Calculated properties

Q: What does r²SCAN on HSE06 geometries give for As on Ga's site next to Ga on As's site in zinc-blende GaAs (F-43m) (charge +1, spin 1/2, about Cs symmetry, nucleus: As with 3 As at 2.47 Å and 1 Ga at 2.52 Å, part of the defect, 2.52 Å from the atom with the most spin) (remark: probably depends on the cell's size; sensitive to the k-mesh; the isotropic part lacks core polarization; in a test radical the isotropic part was over 25% off the all-electron value)?
A: The isotropic part of the ⁷⁵As hyperfine interaction is -21.2 MHz and the ⁷⁵As anisotropic hyperfine constant b (A∥ = a + 2b) is 0.47 MHz.